First-principles data

| compound | symmetry | system | theory | remark | result | measured |
|---|---|---|---|---|---|---|
| BaSrScRuO6 | F-43m, no. 216 | - | BLYP | not the ground state | N(E) within ~0.2 eV of E_F 0.204 states/eV per atom; spin polarization near the Fermi level 49.72 %; largest on-site spin moment 1.414 μ_B | - |
| MnSn2 | I4/mcm, no. 140 | uniaxial strain ε = +1.6% along [001] | PBEsol | - | N(E) within ~0.2 eV of E_F 0.556 states/eV per atom; spin polarization near the Fermi level -32.11 %; largest on-site spin moment 2.253 μ_B; magnetocrystalline anisotropy K per atom (K > 0 for an easy axis) -0.147 meV atom⁻¹; magnetocrystalline anisotropy energy per unit volume (positive values favor an easy axis) -1.242 MJ/m³; orbital moment m_orb of the most strongly magnetic element 0.036 μ_B | unstrained MnSn2 (tetragonal, I4/mcm): ordered moment 2.33 μB (for Mn, 4.2 K) |
| Ca2Ni3As | R-3m | - | PBEsol | - | N(E) within ~0.2 eV of E_F 0.552 states/eV per atom | - |
| IrCoGa2 | P4/mmm, no. 123 | - | WC | - | N(E) within ~0.2 eV of E_F 0.409 states/eV per atom; mean Fermi speed 3.737 10⁵ m/s; spin polarization near the Fermi level 14.73 %; largest on-site spin moment 0.348 μ_B | - |
| CaAu4P2 | Cmmm | - | r2SCAN | - | N(E) within ~0.2 eV of E_F 0.197 states/eV per atom | - |
| Co | Pm-3n, no. 223 | - | PBEsol | - | N(E) within ~0.2 eV of E_F 1.160 states/eV per atom; spin polarization near the Fermi level -75.19 %; largest on-site spin moment 1.746 μ_B | Co (phase not stated): ordered moment 1.71 μB (for Co, net of 3d and 4s parts, neutron diffraction) |
| TiRuFe2 | P4/mmm, no. 123 | at the lattice parameters of VRuFe2 | PBEsol | - | N(E) within ~0.2 eV of E_F 1.229 states/eV per atom; mean Fermi speed 3.256 10⁵ m/s; spin polarization near the Fermi level -24.46 %; largest on-site spin moment 1.273 μ_B; magnetocrystalline anisotropy K per atom (K > 0 for an easy axis) -0.058 meV atom⁻¹; magnetocrystalline anisotropy energy per unit volume (positive values favor an easy axis) -0.791 MJ/m³ | - |
| Co3CuInSb | P3m1 | - | PBEsol+SOC | - | N(E) within ~0.2 eV of E_F 0.771 states/eV per atom; largest on-site spin moment 0.435 μ_B; maximum absolute local orbital moment 0.035 μ_B | - |